Relaxed structures from a DFT study of these cases:
- an N vacancy with added H near the interface of Al2SiO5 on GaN(0001)
- an N vacancy near the interface of Al2SiO5 on GaN(0001)

They can include metastable forms and reference structures, such as a clean host or a free molecule. Learned potentials proposed many of the starting structures, and made any amorphous part.

A periodic cell (Al30Ga75H5N74O76Si15, charge +2), relaxed in HSE06:
275
Lattice="11.4785 0 0 -0.4415 11.47 0 0.5053 -0.5656 23.5528" pbc="T T T"
N 1.064 10.093 0.012
N 3.621 0.923 0.06
N 0.502 1.683 0.055
N 8.089 5.569 0.122
N 10.404 7.806 0.054
N 7.31 8.62 0.075
N 9.443 10.871 0.071
N 5.031 6.33 0.197
H 1.873 7.13 0.354
Ga 8.495 0.704 0.522
Ga 5.414 1.504 0.532
Ga 7.578 3.739 0.581
Ga 5.907 9.857 0.568
Ga 2.858 10.566 0.604
Ga 2.285 2.201 0.672
Ga 10.669 2.975 0.652
Ga 4.52 4.522 0.663
Ga 1.379 5.109 0.73
Ga 9.9 6.014 0.662
Ga 0.609 8.375 0.741
Ga 9.029 9.08 0.718
Ga -0.268 11.379 0.697
Ga 6.817 6.878 0.759
Ga 3.83 7.647 0.774
N 8.511 0.68 2.489
N 5.435 1.45 2.499
N 7.626 3.747 2.536
N 5.88 9.88 2.533
N 2.328 2.215 2.594
N 10.712 2.98 2.588
N 4.53 4.506 2.601
N 1.453 5.283 2.614
N 9.861 6.043 2.6
N 0.601 8.339 2.637
N 9.001 9.098 2.634
N 2.797 10.62 2.561
N -0.293 11.379 2.615
N 6.774 6.823 2.667
N 3.66 7.581 2.653
Ga 6.754 0.188 3.189
Ga 3.677 0.936 3.204
Ga 0.563 1.703 3.245
Ga 8.935 2.461 3.192
Ga 5.868 3.226 3.197
Ga 8.089 5.517 3.236
Ga 7.209 8.622 3.246
Ga 9.403 10.899 3.231
Ga 2.787 3.986 3.257
Ga 11.151 4.755 3.257
Ga 5.001 6.28 3.253
Ga 1.905 7.06 3.285
Ga 10.303 7.819 3.276
Ga 4.126 9.387 3.252
Ga 1.048 10.134 3.271
N 6.755 0.18 5.139
N 8.956 2.462 5.134
N 5.866 3.233 5.139
N 3.661 0.935 5.153
N 0.572 1.696 5.183
N 2.774 3.99 5.183
N 11.174 4.756 5.178
N 8.085 5.523 5.17
N 4.984 6.292 5.179
N 1.901 7.059 5.205
N 10.303 7.829 5.201
N 7.196 8.605 5.181
N 4.109 9.363 5.182
N 1.027 10.125 5.2
N 9.405 10.89 5.168
Ga 0.129 -0.086 5.84
Ga 8.519 0.687 5.8
Ga 5.425 1.453 5.787
Ga 2.34 2.203 5.826
Ga 10.718 2.969 5.799
Ga 7.633 3.732 5.787
Ga 4.546 4.506 5.804
Ga 1.459 5.27 5.824
Ga 9.851 6.037 5.807
Ga 6.752 6.808 5.798
Ga 3.676 7.575 5.829
Ga 8.963 9.107 5.82
Ga 5.869 9.873 5.826
Ga 2.789 10.629 5.848
Ga 0.589 8.348 5.852
N 8.529 0.684 7.74
N 5.415 1.458 7.724
N 10.726 2.971 7.737
N 7.634 3.73 7.724
N 4.532 4.51 7.738
N 9.86 6.038 7.733
N 6.738 6.801 7.734
N 11.598 -0.096 7.793
N 2.333 2.199 7.779
N 1.46 5.276 7.754
N 3.672 7.571 7.76
N 0.598 8.36 7.791
N 8.961 9.093 7.76
N 5.855 9.865 7.766
N 2.78 10.617 7.798
Ga 6.751 0.194 8.348
Ga 8.079 5.53 8.317
Ga 3.675 0.924 8.411
Ga 0.552 1.694 8.396
Ga 8.965 2.469 8.377
Ga 5.856 3.243 8.36
Ga 2.776 4.001 8.389
Ga 11.175 4.753 8.362
Ga 4.973 6.285 8.402
Ga 1.916 7.059 8.4
Ga 10.305 7.823 8.375
Ga 7.188 8.581 8.382
Ga 9.38 10.867 8.426
Ga 4.096 9.331 8.456
Ga 1.022 10.141 8.479
N 8.094 5.541 10.235
N 6.748 0.217 10.263
N 8.975 2.484 10.33
N 5.847 3.261 10.295
N 2.755 4 10.344
N 11.181 4.745 10.3
N 4.961 6.263 10.347
N 1.917 7.052 10.325
N 10.336 7.805 10.305
N 7.172 8.565 10.318
N 3.678 0.921 10.368
N 0.532 1.687 10.353
N 4.09 9.301 10.416
N 9.339 10.85 10.394
N 1.011 10.172 10.481
Ga 9.85 6.032 10.848
Ga 8.475 0.707 10.95
Ga 5.449 1.462 10.914
Ga 2.318 2.199 10.864
Ga 7.625 3.787 10.852
Ga 1.443 5.293 10.933
Ga 6.74 6.77 10.882
Ga 0.608 8.326 10.94
Ga 5.875 9.883 10.908
Ga 11.514 -0.073 11.03
Ga 10.724 2.996 10.968
Ga 4.524 4.505 10.993
Ga 8.944 9.014 11.003
Ga 3.659 7.507 11.113
Ga 2.837 10.612 11.121
H 9.091 8.662 12.488
O 6.021 10.363 12.616
O 2.289 2.037 12.728
O 7.602 3.812 12.7
O 9.781 5.647 12.685
O 6.828 6.374 12.662
O 1.006 8.238 12.746
O 8.395 1.064 12.816
O 5.522 1.795 12.776
O 4.183 4.149 12.832
O 1.139 5.472 12.815
O 11.119 0.345 12.878
O 11.136 3.136 12.872
O 3.572 7.027 12.888
O 3.277 10.652 12.913
Al 7.172 2.242 13.406
Al 0.65 1.746 13.479
Al 3.931 2.233 13.502
Al 11.123 4.813 13.465
Al 8.186 5.428 13.489
Al 2.134 6.627 13.741
Al 9.547 0.157 13.856
O 8.182 10.065 13.999
Si 6.495 10.062 14.084
Al 6.344 7.046 14.248
Si 0.6 8.835 14.189
Si 4.283 4.757 14.361
Si 2.875 10.873 14.434
O 10.542 8.828 14.515
O 1.38 10.202 14.526
O 8.122 7.041 14.575
O 5.947 8.648 14.595
O 3.55 0.994 14.759
O 5.486 5.655 14.822
Al 8.863 8.607 14.832
O 8.695 4.533 14.911
O 4.264 3.225 15
O 2.833 5.295 14.978
O 1.214 7.532 15.044
O 0.872 1.629 15.122
O 7.252 2.345 15.083
O 6.564 -0.33 15.191
O 11.142 5.269 15.234
O 9.745 0.706 15.447
O 3.587 10.34 15.859
Si 9.715 4.828 16.046
Al 0.074 6.787 16.339
Al 3.892 2.123 16.393
O 8.603 9.133 16.433
Si 6.78 2.4 16.559
Al 1.145 1.173 16.71
Al 2.392 4.63 16.683
Al 5.234 10.979 16.652
O 5.467 1.408 16.802
Al 9.44 1.046 17.039
O 1.314 3.284 17.04
O 9.932 3.545 17.005
O 9.711 6.205 16.961
O 0.763 10.831 16.994
O 6.494 3.831 17.189
O 1.51 6.093 17.184
O 2.82 1.076 17.322
O 4.103 7.231 17.253
O 11.281 8.218 17.304
O 3.797 3.751 17.434
Al 2.672 10.742 17.402
O 7.832 1.607 17.588
O 6.758 6.746 17.773
Si 8.14 9.602 17.844
O 6.541 10.056 17.785
Al 11.36 3.228 17.935
Al 2.5 7.415 17.915
Si 0.42 9.528 17.919
O 11.128 1.391 17.972
O 2.044 9.135 18.082
O 9.361 -0.395 18.235
Al 8.459 6.745 18.241
O 4.249 10.795 18.225
Si 5.311 7.102 18.298
Al 5.284 3.982 18.417
O 8.47 8.412 18.882
O 4.865 5.647 19.175
O 11.231 10.144 19.229
Al 10.719 0.079 19.298
O 8.742 5.369 19.343
Al 5.464 10.097 19.261
Al 7.402 1.782 19.403
O 11.188 4.072 19.44
O 5.104 8.308 19.397
O 2.456 6.796 19.51
O 9.02 2.598 19.592
O 5.997 2.824 19.586
Si 9.584 4.134 19.812
O 7.123 0.08 19.977
Si 3.491 5.867 20.195
O 3.063 4.408 20.58
O 10.657 0.929 20.91
O 5.382 10.037 21.129
O 1.705 -0.379 21.339
O 2.98 9.061 21.264
O 7.519 1.988 21.366
O 1.361 2.69 21.376
O 9.892 3.855 21.448
O 6.311 4.447 21.438
O 0.326 5.915 21.388
O 9.478 7.292 21.363
O 6.437 7.457 21.431
O 0.34 8.565 21.408
O 8.073 9.86 21.367
Al 9.32 2.121 21.539
O 4.582 2.201 21.534
Al 11.715 4.195 21.542
O 4.127 6.595 21.506
Al 4.622 8.428 21.454
Si 6.783 10.802 21.498
Si 6.087 2.854 21.564
Al 3.118 3.118 21.689
Al 8.019 8.137 21.709
Al 0.82 1.028 21.754
Si 11.005 7.231 21.82
Si 1.574 9.559 21.764
Al 5.75 5.955 21.93
H 4.117 0.399 22.594
H 9.937 10.232 22.606
H 8.613 5.042 22.659
N 7.21 -0.336 23.274
N 9.444 1.917 23.433
N 6.302 2.727 23.468
N 3.234 3.465 23.548
N 11.684 4.173 23.52
N 4.657 8.725 23.485

A periodic cell (Al30Ga75H5N74O76Si15, charge +1, net moment 1 μB), relaxed in HSE06:
275
Lattice="11.4785 0 0 -0.4415 11.47 0 0.5053 -0.5656 23.5528" pbc="T T T"
N 2.723 3.983 0.016
N 11.133 4.694 0.003
N 3.632 0.933 0.072
N 0.494 1.682 0.059
N 8.08 5.59 0.138
N 10.481 7.815 0.08
N 7.335 8.62 0.103
N 9.441 10.869 0.082
N 4.966 6.377 0.232
H 1.695 6.679 0.172
Ga 8.496 0.703 0.524
Ga 5.418 1.513 0.536
Ga 7.583 3.753 0.59
Ga 5.929 9.861 0.577
Ga 2.869 10.573 0.595
Ga 2.282 2.199 0.682
Ga 10.658 2.962 0.669
Ga 4.489 4.548 0.675
Ga 1.378 5.157 0.69
Ga 9.915 6.027 0.672
Ga 0.783 8.36 0.724
Ga 9.075 9.063 0.726
Ga -0.268 11.381 0.7
Ga 6.778 6.889 0.772
Ga 3.672 7.712 0.759
N 8.513 0.676 2.497
N 5.441 1.449 2.507
N 7.629 3.745 2.546
N 5.889 9.88 2.546
N 2.328 2.2 2.608
N 10.709 2.963 2.607
N 4.528 4.503 2.615
N 1.451 5.256 2.629
N 9.864 6.038 2.613
N 0.611 8.329 2.644
N 9.01 9.093 2.646
N 2.804 10.617 2.564
N -0.29 11.371 2.623
N 6.777 6.819 2.68
N 3.67 7.579 2.68
Ga 6.757 0.186 3.192
Ga 3.679 0.929 3.203
Ga 8.935 2.456 3.198
Ga 5.866 3.228 3.197
Ga 8.095 5.518 3.237
Ga 4.996 6.284 3.246
Ga 7.217 8.618 3.245
Ga 9.408 10.893 3.23
Ga 0.565 1.693 3.251
Ga 2.776 3.981 3.254
Ga 11.164 4.745 3.252
Ga 1.911 7.04 3.28
Ga 10.322 7.815 3.268
Ga 4.129 9.377 3.25
Ga 1.055 10.118 3.263
N 6.757 0.178 5.146
N 8.955 2.457 5.144
N 5.869 3.228 5.144
N 3.665 0.929 5.159
N 0.574 1.689 5.194
N 2.777 3.98 5.192
N 11.172 4.749 5.185
N 8.086 5.519 5.177
N 4.987 6.286 5.185
N 1.902 7.05 5.213
N 10.306 7.824 5.205
N 7.199 8.602 5.186
N 4.113 9.361 5.189
N 1.03 10.12 5.202
N 9.407 10.886 5.174
Ga 0.133 -0.093 5.838
Ga 8.521 0.682 5.801
Ga 5.427 1.45 5.785
Ga 2.342 2.197 5.824
Ga 10.719 2.964 5.797
Ga 7.633 3.729 5.786
Ga 4.546 4.503 5.8
Ga 1.46 5.262 5.819
Ga 9.855 6.033 5.802
Ga 6.752 6.804 5.793
Ga 3.677 7.57 5.82
Ga 0.593 8.341 5.845
Ga 8.968 9.1 5.816
Ga 5.871 9.868 5.823
Ga 2.791 10.624 5.845
N 8.53 0.68 7.745
N 5.416 1.454 7.727
N 10.726 2.966 7.74
N 7.634 3.727 7.729
N 4.533 4.506 7.74
N 9.861 6.035 7.735
N 6.739 6.798 7.736
N 11.598 -0.101 7.797
N 2.334 2.193 7.784
N 1.46 5.27 7.756
N 3.673 7.568 7.76
N 0.599 8.357 7.792
N 8.962 9.089 7.762
N 5.856 9.862 7.769
N 2.781 10.613 7.8
Ga 6.751 0.191 8.346
Ga 8.08 5.528 8.313
Ga 3.676 0.92 8.409
Ga 0.552 1.689 8.393
Ga 8.966 2.465 8.374
Ga 5.856 3.24 8.357
Ga 2.777 3.996 8.384
Ga 11.175 4.749 8.357
Ga 4.974 6.282 8.396
Ga 1.917 7.055 8.393
Ga 10.306 7.82 8.37
Ga 7.188 8.578 8.377
Ga 9.381 10.862 8.425
Ga 4.096 9.327 8.451
Ga 1.023 10.136 8.476
N 8.094 5.54 10.234
N 6.747 0.215 10.263
N 8.975 2.482 10.33
N 5.847 3.258 10.295
N 2.755 3.997 10.342
N 11.18 4.742 10.299
N 4.961 6.261 10.345
N 1.918 7.049 10.321
N 10.337 7.803 10.304
N 7.17 8.563 10.316
N 3.677 0.918 10.37
N 0.532 1.683 10.354
N 4.088 9.299 10.414
N 9.338 10.846 10.396
N 1.011 10.17 10.482
Ga 7.625 3.785 10.848
Ga 9.851 6.03 10.842
Ga 8.474 0.705 10.948
Ga 5.448 1.46 10.913
Ga 2.317 2.197 10.861
Ga 1.443 5.29 10.926
Ga 6.739 6.769 10.877
Ga 0.609 8.323 10.934
Ga 5.874 9.881 10.902
Ga 11.513 -0.076 11.029
Ga 10.724 2.993 10.964
Ga 4.523 4.503 10.988
Ga 8.942 9.01 11.001
Ga 3.658 7.505 11.108
Ga 2.837 10.61 11.121
H 9.077 8.646 12.484
O 6.007 10.364 12.611
O 2.285 2.039 12.726
O 7.599 3.814 12.696
O 9.782 5.648 12.682
O 6.827 6.379 12.66
O 1.01 8.236 12.742
O 8.39 1.069 12.813
O 5.518 1.797 12.775
O 4.181 4.151 12.829
O 1.138 5.471 12.809
O 11.113 0.347 12.876
O 11.134 3.135 12.871
O 3.569 7.029 12.884
O 3.273 10.654 12.914
Al 7.168 2.246 13.405
Al 0.647 1.743 13.477
Al 3.927 2.234 13.503
Al 11.124 4.813 13.458
Al 8.185 5.432 13.481
Al 2.126 6.633 13.733
Al 9.541 0.164 13.858
O 8.173 10.073 13.983
Si 6.486 10.067 14.078
Al 6.346 7.049 14.248
Si 0.594 8.838 14.182
Si 4.277 4.762 14.357
Si 2.873 10.875 14.436
O 10.534 8.855 14.486
O 1.381 10.198 14.524
O 8.124 7.05 14.569
O 5.944 8.65 14.588
O 3.545 0.997 14.757
O 5.482 5.659 14.814
Al 8.86 8.62 14.819
O 8.679 4.542 14.907
O 4.253 3.231 14.997
O 2.829 5.304 14.971
O 1.193 7.527 15.034
O 0.866 1.613 15.118
O 7.247 2.345 15.081
O 6.553 -0.327 15.184
O 11.135 5.261 15.226
O 9.732 0.714 15.448
O 3.585 10.344 15.861
Si 9.709 4.815 16.036
Al 11.546 6.779 16.343
Al 3.886 2.135 16.401
O 8.6 9.159 16.413
Si 6.772 2.413 16.558
Al 1.142 1.169 16.71
Al 2.391 4.637 16.679
Al 5.235 10.992 16.654
O 5.461 1.416 16.794
Al 9.437 1.087 17.038
O 1.311 3.291 17.015
O 9.928 3.504 16.959
O 9.716 6.185 16.964
O 0.768 10.829 16.991
O 6.474 3.853 17.157
O 1.511 6.101 17.177
O 4.104 7.239 17.245
O 2.817 1.079 17.323
O 11.27 8.223 17.284
O 3.791 3.761 17.43
Al 2.672 10.742 17.408
O 7.823 1.627 17.588
O 6.762 6.752 17.754
Si 8.149 9.622 17.831
O 6.549 10.08 17.781
Al 11.357 3.232 17.914
Al 2.506 7.414 17.92
Si 0.413 9.527 17.913
O 11.139 1.397 17.967
O 2.037 9.131 18.081
O 9.365 -0.375 18.223
Al 8.457 6.747 18.244
O 4.253 10.8 18.224
Si 5.317 7.11 18.291
Al 5.284 4 18.412
O 8.483 8.422 18.856
O 4.87 5.662 19.164
O 11.214 10.142 19.216
Al 10.717 0.088 19.301
O 8.733 5.376 19.349
Al 5.474 10.102 19.259
Al 7.397 1.813 19.418
O 11.175 4.105 19.385
O 5.126 8.319 19.379
O 2.454 6.781 19.506
O 9.027 2.609 19.582
O 5.993 2.846 19.556
Si 9.595 4.146 19.806
O 7.16 0.105 19.993
Si 3.503 5.874 20.202
O 3.113 4.409 20.597
O 10.654 0.94 20.909
O 5.397 10.053 21.11
O 1.696 -0.355 21.299
O 2.992 9.102 21.259
O 7.518 2.044 21.367
O 1.361 2.711 21.383
O 9.903 3.859 21.438
O 0.329 5.906 21.4
O 9.507 7.307 21.398
O 6.449 7.462 21.449
O 0.37 8.566 21.4
O 8.079 9.848 21.371
Al 9.319 2.133 21.546
O 4.599 2.201 21.534
O 6.272 4.47 21.458
O 4.127 6.634 21.497
Al 4.627 8.462 21.49
Si 6.8 10.804 21.502
Si 6.086 2.878 21.621
Al 11.71 4.197 21.632
Al 3.13 3.119 21.713
Al 8.033 8.13 21.746
Al 0.82 1.044 21.76
Si 1.581 9.591 21.763
Si 11.04 7.238 21.851
Al 5.726 5.982 21.972
H 4.127 0.414 22.606
H 9.94 10.229 22.618
H 8.603 5.065 22.674
N 7.223 -0.318 23.27
N 9.431 1.915 23.439
N 6.299 2.75 23.491
N 4.706 8.777 23.477
N 1.57 9.591 23.55

A periodic cell (Al30Ga75H5N74O76Si15, charge +1, net moment 1 μB), relaxed in HSE06:
275
Lattice="11.4785 0 0 -0.4415 11.47 0 0.5053 -0.5656 23.5528" pbc="T T T"
N 2.704 4.03 0.021
N 1.06 10.111 0.018
N 3.618 0.94 0.074
N 0.497 1.677 0.063
N 8.084 5.581 0.135
N 10.422 7.808 0.058
N 7.329 8.627 0.094
N 9.445 10.873 0.082
N 5.013 6.361 0.216
H 2.181 7.631 0.238
Ga 8.497 0.707 0.524
Ga 5.41 1.514 0.536
Ga 7.58 3.749 0.59
Ga 5.937 9.88 0.578
Ga 2.865 10.575 0.596
Ga 2.274 2.23 0.682
Ga 10.66 2.957 0.67
Ga 4.482 4.549 0.674
Ga 1.357 5.264 0.685
Ga 9.912 6.011 0.672
Ga 0.679 8.324 0.725
Ga 9.056 9.075 0.725
Ga -0.258 11.375 0.701
Ga 6.804 6.887 0.769
Ga 3.791 7.707 0.764
N 8.515 0.677 2.497
N 5.442 1.45 2.506
N 7.63 3.745 2.546
N 5.896 9.883 2.548
N 2.331 2.203 2.608
N 10.71 2.962 2.608
N 4.531 4.507 2.614
N 9.866 6.037 2.613
N 0.618 8.328 2.635
N 9.015 9.094 2.644
N 2.808 10.615 2.563
N -0.287 11.371 2.624
N 1.455 5.251 2.651
N 6.782 6.822 2.679
N 3.678 7.585 2.668
Ga 6.76 0.189 3.194
Ga 3.679 0.93 3.2
Ga 8.937 2.457 3.198
Ga 5.867 3.23 3.196
Ga 8.097 5.517 3.238
Ga 5.001 6.285 3.249
Ga 7.221 8.62 3.247
Ga 9.411 10.895 3.231
Ga 0.568 1.695 3.25
Ga 2.78 3.981 3.255
Ga 11.167 4.743 3.253
Ga 1.917 7.034 3.272
Ga 10.324 7.812 3.268
Ga 4.135 9.381 3.252
Ga 1.058 10.119 3.26
N 6.76 0.179 5.148
N 8.957 2.457 5.145
N 5.871 3.23 5.144
N 3.667 0.93 5.158
N 0.576 1.69 5.194
N 2.783 3.98 5.196
N 11.172 4.749 5.189
N 8.088 5.52 5.178
N 4.99 6.288 5.185
N 1.908 7.055 5.209
N 10.31 7.826 5.203
N 7.203 8.603 5.188
N 4.117 9.362 5.189
N 1.033 10.12 5.2
N 9.409 10.887 5.174
Ga 0.136 -0.092 5.837
Ga 8.524 0.683 5.801
Ga 5.428 1.451 5.785
Ga 2.345 2.198 5.824
Ga 10.722 2.964 5.798
Ga 7.636 3.73 5.786
Ga 4.55 4.504 5.801
Ga 1.463 5.264 5.814
Ga 9.857 6.034 5.803
Ga 6.755 6.806 5.795
Ga 3.679 7.572 5.821
Ga 0.598 8.341 5.845
Ga 8.972 9.101 5.816
Ga 5.875 9.87 5.824
Ga 2.793 10.625 5.844
N 8.532 0.68 7.745
N 5.418 1.456 7.727
N 10.729 2.966 7.741
N 7.637 3.728 7.729
N 4.536 4.507 7.741
N 9.863 6.036 7.736
N 6.741 6.799 7.736
N 11.601 -0.101 7.796
N 2.336 2.194 7.784
N 1.463 5.272 7.753
N 3.676 7.569 7.76
N 0.601 8.358 7.791
N 8.965 9.09 7.761
N 5.858 9.863 7.769
N 2.783 10.614 7.799
Ga 6.753 0.192 8.345
Ga 8.082 5.529 8.313
Ga 3.678 0.921 8.409
Ga 0.555 1.689 8.392
Ga 8.968 2.466 8.374
Ga 5.858 3.241 8.357
Ga 2.779 3.998 8.382
Ga 11.178 4.75 8.355
Ga 4.976 6.283 8.397
Ga 1.92 7.056 8.392
Ga 10.309 7.821 8.37
Ga 7.191 8.579 8.377
Ga 9.384 10.863 8.424
Ga 4.099 9.328 8.451
Ga 1.025 10.137 8.475
N 8.096 5.541 10.234
N 6.749 0.216 10.262
N 8.977 2.483 10.33
N 5.848 3.259 10.295
N 2.757 3.998 10.341
N 11.182 4.742 10.298
N 4.962 6.261 10.345
N 1.92 7.049 10.321
N 10.339 7.804 10.304
N 7.172 8.564 10.316
N 3.679 0.918 10.369
N 0.533 1.683 10.354
N 4.09 9.299 10.414
N 9.339 10.847 10.396
N 1.013 10.171 10.482
Ga 7.627 3.786 10.847
Ga 9.853 6.03 10.841
Ga 8.475 0.706 10.948
Ga 5.449 1.461 10.913
Ga 2.319 2.197 10.86
Ga 1.445 5.291 10.926
Ga 6.74 6.77 10.877
Ga 0.611 8.323 10.935
Ga 5.875 9.882 10.901
Ga 11.514 -0.075 11.028
Ga 10.726 2.994 10.963
Ga 4.525 4.503 10.988
Ga 8.944 9.011 11.001
Ga 3.66 7.506 11.108
Ga 2.839 10.61 11.12
H 9.079 8.645 12.484
O 6.006 10.365 12.61
O 2.286 2.04 12.725
O 7.6 3.815 12.695
O 9.783 5.648 12.681
O 6.827 6.379 12.66
O 1.012 8.235 12.744
O 8.39 1.07 12.813
O 5.518 1.798 12.775
O 4.181 4.152 12.828
O 1.139 5.471 12.809
O 11.112 0.348 12.874
O 11.135 3.136 12.87
O 3.569 7.03 12.885
O 3.274 10.654 12.913
Al 7.168 2.247 13.404
Al 0.647 1.743 13.475
Al 3.927 2.235 13.502
Al 11.125 4.813 13.458
Al 8.185 5.434 13.48
Al 2.126 6.635 13.733
Al 9.541 0.165 13.857
O 8.172 10.074 13.981
Si 6.486 10.068 14.076
Al 6.346 7.049 14.248
Si 0.594 8.837 14.183
Si 4.276 4.763 14.356
Si 2.873 10.876 14.435
O 10.533 8.856 14.485
O 1.38 10.198 14.523
O 8.125 7.05 14.568
O 5.944 8.651 14.587
O 3.544 0.997 14.756
O 5.481 5.66 14.814
Al 8.86 8.621 14.817
O 8.678 4.543 14.905
O 4.251 3.231 14.996
O 2.828 5.306 14.971
O 1.192 7.527 15.036
O 0.865 1.61 15.116
O 7.244 2.348 15.08
O 6.551 -0.326 15.181
O 11.136 5.26 15.226
O 9.731 0.714 15.447
O 3.584 10.343 15.859
Si 9.709 4.814 16.035
Al 11.545 6.779 16.345
Al 3.882 2.135 16.399
O 8.602 9.162 16.41
Si 6.769 2.412 16.557
Al 1.139 1.164 16.707
Al 2.39 4.638 16.679
Al 5.234 10.992 16.652
O 5.457 1.415 16.791
Al 9.435 1.087 17.037
O 1.309 3.291 17.01
O 9.925 3.5 16.954
O 9.716 6.183 16.963
O 0.766 10.825 16.988
O 6.472 3.851 17.16
O 1.51 6.1 17.18
O 4.102 7.237 17.242
O 2.814 1.077 17.321
O 11.269 8.222 17.288
O 3.788 3.76 17.429
Al 2.671 10.741 17.406
O 7.819 1.624 17.584
O 6.762 6.755 17.747
Si 8.147 9.623 17.828
O 6.547 10.079 17.776
Al 11.355 3.229 17.909
Al 2.506 7.415 17.922
Si 0.412 9.526 17.915
O 11.138 1.395 17.964
O 2.036 9.131 18.082
O 9.362 -0.375 18.222
Al 8.455 6.745 18.242
O 4.251 10.8 18.223
Si 5.317 7.111 18.285
Al 5.279 3.995 18.413
O 8.479 8.422 18.853
O 4.872 5.662 19.16
O 11.217 10.146 19.218
Al 10.714 0.089 19.3
O 8.724 5.367 19.34
Al 5.473 10.101 19.257
Al 7.391 1.807 19.414
O 11.167 4.1 19.378
O 5.125 8.319 19.374
O 2.46 6.789 19.51
O 9.02 2.6 19.58
O 5.984 2.834 19.554
Si 9.588 4.14 19.8
O 7.149 0.099 19.985
Si 3.507 5.874 20.2
O 3.11 4.407 20.582
O 10.656 0.938 20.909
O 5.394 10.051 21.111
O 1.691 -0.374 21.327
O 2.991 9.085 21.279
O 7.512 2.029 21.367
O 1.359 2.707 21.383
O 9.894 3.855 21.431
O 6.292 4.462 21.444
O 0.31 5.899 21.392
O 9.489 7.306 21.363
O 6.448 7.468 21.442
O 0.363 8.554 21.403
O 8.077 9.858 21.369
Al 9.316 2.128 21.544
O 4.589 2.213 21.544
O 4.14 6.623 21.497
Al 4.633 8.457 21.497
Si 6.794 10.809 21.5
Si 6.084 2.874 21.62
Al 11.702 4.19 21.638
Al 3.121 3.137 21.72
Al 8.029 8.14 21.736
Al 0.823 1.039 21.764
Si 11.015 7.23 21.831
Si 1.577 9.57 21.78
Al 5.747 5.974 21.953
H 4.113 0.421 22.608
H 9.943 10.233 22.618
H 8.611 5.054 22.671
N 7.221 -0.313 23.269
N 9.428 1.912 23.437
N 6.294 2.749 23.49
N 4.721 8.79 23.487
N 11.628 4.117 23.55
